Simulation summary

HSE06-D3(BJ)//r2SCAN+rVV10 gives the etch step CH3Cl(g) → CH3 (on 1 O) + Cl (on 1 Hf) (CH3Cl breaking its C-Cl bond) on uncovered monoclinic HfO2 (-111) (1.31 nm² cell) (remark: not checked against measurements) an energy of adsorption before the reaction step (negative if bound) of -0.79 eV and a product energy with respect to the separated reactants of -1.97 eV. DFT-r2SCAN predicts that an O atom (bonded to 2 In and 1 Ga; 3.35 Å from the defect) at an O vacancy holding one H (charge -1; as H on metal; the missing O was bonded to 1 In, 2 Ga and 1 Zn; nearest metals Zn at 1.6 Å, In at 2.0 Å, Ga at 2.3 Å, In at 3.2 Å and Ga at 3.4 Å) in low-density amorphous InGaZnO4 (5.24 g/cm³) (remark: such values missed their lab check; a learned potential made the glass; it may ionize in a larger cell; metals trap two of the electrons, and in HSE06 such forms are almost never as stable as charge +1) has a ¹⁷O quadrupolar coupling constant C_Q of 6.15 MHz and an electric-field-gradient (EFG) asymmetry η of 0.42. detailed balance with unit sticking on rev-vdW-DF2 gives SiH2F2 on Mo(321) (remark: this method missed its lab check on binding energies; some starts fell apart, so it may be short-lived) a log10 k_des (s⁻¹) at 200 °C of -5.1, a log10 k_des (s⁻¹) at 300 °C of -1.4 and a log10 k_des (s⁻¹) at 400 °C of 1.2. HSE06 on r2SCAN geometries predicts that the Frank partial bounding an extrinsic stacking fault in germanium (Fd-3m, cubic) (Burgers vector 1/3⟨111⟩, line along ⟨110⟩, fault plane (111), core structure: 5/7 ring, with every atom fourfold, dipole array with cores 20 Å apart) (remark: this method missed its lab check; the cell has little or no gap, so it may not be converged) has a highest occupied level relative to the bulk VBM (bulk band gap 0.77 eV) of 0.10 eV and a LUMO energy above the bulk valence-band edge, with a bulk bandgap of 0.77 eV of 0.32 eV. transition-state theory on rev-vdW-DF2//r2SCAN+rVV10 predicts that the reaction [C6H5S]* + Ru(tmm)(CO)3 → [C6H5S]Ru(tmm)(CO)2* + CO (Ru(tmm)(CO)3 = tricarbonyl(trimethylenemethane)ruthenium) at a full inhibitor layer of benzenethiol (bound by PhSH + NH2* → C6H5S* + NH3; 3.4 per nm²), less one molecule per cell, on a-Si3N4 with 4.3 NH2/nm² and 4.3 NH/nm² (1.16 nm² cell, gas at 10 Pa) (remark: not checked against measurements; its edge-sharing tetrahedra may be unusually reactive; no saddle was found; one patch of a glass that a learned potential made; the products lie above the transition state; the slab has a lower form; with estimated vibrations) has a log10 of the net rate per site in s⁻¹ at 150 °C, ignoring competing reactions of -20.4, a log10 of the net rate per site in s⁻¹ at 250 °C, ignoring competing reactions of -16.4 and a log10 of the net rate per site in s⁻¹ at 350 °C, ignoring competing reactions of -13.6. DFT-r2SCAN predicts that an In atom (bonded to 6 O; 2.74 Å from the defect) at interstitial H (charge -1; as a hydroxyl; nearest metals In at 2.6 Å, Zn at 2.7 Å, In at 2.7 Å, In at 2.7 Å and In at 2.8 Å) in amorphous In-Ga-Zn oxide (In:Ga:Zn = 2:1:2) (remark: not checked against measurements; a learned potential made the glass; it may ionize in a larger cell; metals trap two of the electrons, and in HSE06 such forms are almost never as stable as charge +1; includes a lasting rearrangement of the glass; without the cell's charged background, about 0.2 eV higher per unit of positive charge; with the core hole its sign may differ) has an initial-state ΔBE(In 1s) vs. the In mean in the defect-free film of -0.17 eV and an initial-state ΔBE(In 1s) vs. the same atom without the defect of 0.28 eV. r2SCAN+rVV10//rev-vdW-DF2 gives CH3CH2OH adsorbed on Ni(111) (remark: the same calculation in rev-vdW-DF2 missed its lab check on binding energies) a ΔG_ads (harmonic approximation, 200 °C, 10 Pa) of 0.37 eV, a ΔG_ads (harmonic approximation, 300 °C, 10 Pa) of 0.61 eV and a ΔG_ads (harmonic approximation, 400 °C, 10 Pa) of 0.84 eV. ωB97M-V//ωB97X-D3(BJ) predicts that the gas-phase dissociation Ni(CO)3(SMe2)⁺ → Ni(CO)3⁺ + Me2S (remark: not checked against measurements; far from the other functionals; the double hybrid and the other functionals disagree) has a dissociation energy at 0 K of 1.50 eV. r2SCAN+rVV10 on rescaled r2SCAN geometries gives O migration by the interstitial mechanism in IrSi (Pnma) (remark: not checked against measurements; one hop wasn't confirmed by a DFT saddle, so a barrier may be higher) a classical migration barrier in the [010] direction (no zero-point correction) of 0.29 eV and a diffusion barrier along [010] with r2SCAN zero-point correction of 0.27 eV. PBEsol ΔSCF on r2SCAN geometries predicts that an O-on-F substitution complexed with an O-on-F substitution in calcium difluoride (Fm-3m, cubic) (charge 0, atom: F with 4 Ca at 2.30 to 2.46 Å, 3.1 Å from the defect) (remark: such values missed their lab check, which had only other elements) has a F 1s binding energy shift with respect to the pristine bulk of 0.13 eV. HISS gives an interstitial H2O (molecular or as 2 OH) in a-In-Ga-Zn-O with In:Ga:Zn = 1:3:2 (at a site beside a void where it rests at charge 0 as two hydroxyls, with O bonded to Zn at 2.03 Å, Zn at 2.07 Å, In at 2.17 Å, and O bonded to Zn at 1.98 Å, Ga at 2.03 Å, Fermi level at the conduction band minimum, against water vapour) (remark: a learned potential made the glass; not checked against measurements, and a related check on crystals missed; without dispersion; one site in one model; includes a lasting rearrangement of the glass) an E^f (q = 0) of -0.89 eV. DFT-r2SCAN gives a recoiling O atom in MgO (Fm-3m) (bonded to 6 Mg, 184-atom cell at 0 K, kicked along [-0.24 -0.73 1], 37° from pointing at a bonded neighbour, on a line that passes 0.7 Å from the O atom 2.9 Å ahead, one trajectory after a recoil of 24.8 eV) (remark: not checked against measurements) a stored energy of the relaxed damage of 9.94 eV. r2SCAN with HSE06 band edges predicts that the Ta interstitial in 4H-carborundum (remark: a lower state may be missing; spin-orbit coupling matters here, and is left out; less sure for a partly filled d or f shell; the host's gap may be too narrow) has a (2+/+) charge transition level above the VBM of 1.75 eV, a (2+/+) charge transition level below the CBM of 1.39 eV, a (+/0) charge transition level above the VBM of 2.48 eV, a (+/0) charge transition level below the CBM of 0.65 eV, a (0/−) charge transition level above the VBM of 2.82 eV and a (0/−) charge transition level below the CBM of 0.32 eV. rev-vdW-DF2 predicts that the reaction 11/3 TiSi2(s) + Ti(C6H6)2(g) → 22/3 SiC(s) + 14/3 TiC(s) + 6 H2(g) (remark: this method missed its lab check, putting depositions too far uphill) has a ΔE_el for the reaction of -7.34 eV, a ΔG_rxn (200 °C, each gas at 1 bar) of -10.82 eV, a ΔG_rxn (300 °C, each gas at 1 bar) of -11.26 eV and a ΔG_rxn (400 °C, each gas at 1 bar) of -11.71 eV. RPBE//rev-vdW-DF2 gives (CH3)3CNH2 on NH-precovered Rh(111) (7.9 NH/nm²) (1.01 nm² cell) (remark: the same calculation in rev-vdW-DF2 missed its lab check on clean surfaces; it binds differently on the clean surface) a ΔE_ads relative to the clean surface (positive = weaker adsorption) of 0.44 eV. DFT-r2SCAN predicts that an In atom (neighbours O at 2.11, 2.13, 2.17, 2.17, 2.23 and 2.36 Å; nearest metal Zn at 2.92 Å; 5.3 Å from the defect) at an O vacancy (charge +1; the missing O was bonded to 2 In and 1 Ga; nearest metals Ga at 1.9 Å, In at 2.2 Å, In at 2.3 Å, Zn at 2.9 Å and In at 3.7 Å) in amorphous In-Ga-Zn oxide (In:Ga:Zn = 1:2:1) (remark: not checked against measurements; a learned potential made the glass; this method's Ga and In couplings were 30 to 70% too small in two measured radicals; the isotropic part lacks core polarization; this form is never the stable one in HSE06) has an isotropic hyperfine interaction with the indium-115 nucleus of 61.4 MHz, an A_min(¹¹⁵In) (hyperfine principal value of smallest magnitude) of 58.8 MHz, an A_mid(¹¹⁵In) (hyperfine principal value of intermediate magnitude) of 59.3 MHz and a ¹¹⁵In A-tensor principal value (largest by absolute value) of 66.3 MHz.